With DFT-r2SCAN, we obtain for the point defect Geᵢ in NaMg₄P₃ [R-3m, rhombohedral] (remark: with the framework broken) an Eb of one added Ge atom of -2.46 eV.